DFT results

amorphous HfO2 with 6.7 OH/nm², reaction [C2H5O]* + Hf(MeCp)2Me(OMe) → Me* + [C2H5O]Hf(MeCp)2(OMe) (Hf(MeCp)2Me(OMe) = methoxo(methyl)bis(methylcyclopentadienyl)hafnium) at a full inhibitor layer of ethanol (bound by EtOH + OH* → C2H5O* + H2O; 5.9 per nm²), less one molecule per cell,, A = 1.19 nm² per cell; r2SCAN+rVV10 (remark: not checked against measurements; from a constrained structure, not a true saddle; one patch of a glass that a learned potential made); transition-state energy relative to the separated reactants 1.82 eV; activation barrier from the adsorbed state 2.78 eV